compound  space group  case  theory  remark  result
Pb<sub>2</sub>ScTaO<sub>6</sub>  Amm2, #38  -  DFT (r2SCAN)  doubtful  m<sub>e</sub>* 0.36 m₀
ordered InP<sub>0.5</sub>Sb<sub>0.5</sub>  P3m1, #156  -  HSE06+D3(BJ)  -  computed E<sub>g</sub> 0.00 eV
hexagonal La2O3  P-3m1  +1.5% biaxial strain in the (0001) plane  PBE+D3(BJ)  -  energy difference ΔE with respect to the unstrained lattice 5.186 meV/atom; average in-plane stress (σ<sub>xx</sub> + σ<sub>yy</sub>)/2 (tensile > 0) 3.253 GPa
WS2  -  sheet, +1% biaxial strain in its plane  DFT-PBEsol  -  E<sub>vac</sub> − E<sub>VBM</sub> 5.78 eV
VSn<sub>2</sub>S<sub>6</sub>  P-3m1, #164  +1.5% uniaxial strain along [0001]  r²SCAN+rVV10  -  computed E<sub>g</sub> 0.00 eV
CuFeMo<sub>2</sub>O<sub>8</sub>  C2/c, #15  -  DFT (r2SCAN)  -  largest single-site spin moment (m<sub>max</sub>) 4.070 μ_B
δ′-Ti<sub>2</sub>N  I4<sub>1</sub>/amd, #141  -0.8% biaxial strain in the (001) plane  GFN1-xTB (tight binding)  -  energy difference ΔE with respect to the unstrained lattice 0.897 meV/atom; average in-plane stress (σ<sub>xx</sub> + σ<sub>yy</sub>)/2 (tensile > 0) -1.819 GPa
Cr<sub>2</sub>MoO<sub>9</sub>  Cmmm, #65  -  DFT-PBEsol  -  cell volume per atom 13.3 Å³/atom